With PBEsol molecular dynamics, we obtain for one impact of a neutral 25 eV Ne atom on restructured a-Si3N4 with NH2 and NH (incident along the normal, aimed at a point 0.1 Å from the highest Si atom, on a line that passes 0.60 Å from H 0.7 Å above the top and 0.66 Å from N at the top, slab at 0 K) (remark: not checked against measurements; one trajectory, not a mean; a learned potential made the glass) a kinetic energy retained by the reflected neon of 3.95 eV and a ratio of outgoing to incoming kinetic energy for scattered neon of 15.8 %.